{"compound": "BiZn8In7Al8O32", "space_group": "C2/m", "method": "r2SCANh", "calculated electronic band gap E_g with SOC included [eV]": 2.83, "ρ_calc [g/cm3]": 5.78, "ΔE vs. competing phases [meV atom⁻¹]": 107}